[HSE06 ΔSCF on r2SCAN+rVV10 geometries] bare monoclinic HfO2(-111), C atom (in C9H17N2Zr; bonded to 3 H and N; 1.6 Å above the adsorbate-free surface's top heavy atom) of the adsorbed product of the step ZrCp(NMe2)3 → Zr(C5H5)(NMe2)2* + NMe2*, coverage 0.76 per nm² (remark: not checked against measurements; the product may have lower forms): C 1s XPS peak shift on the binding-energy scale, referenced to the C site bonded to 3 H and N in the gas-phase ZrCp(NMe2)3 precursor = 0.32 eV
[PBEsol ΔSCF on r2SCAN+rVV10 geometries] clean Ru(0001) surface, C atom (in C14H18Ru; bonded to H and 2 C, and to Ru of the surface; C-C 1.44 Å, C-surface Ru 2.26 Å; one of 2 alike) of reacted Ru(EtCp)2 (rearranged), adsorption density 0.99 nm⁻² (remark: not checked against measurements; other products may be lower): core-level C 1s binding-energy shift (relative to C bonded to H, 2 C and Ru in gaseous Ru(EtCp)2, a mean over 8 such atoms, after adding the adsorbate-free surface's work function) = -0.55 eV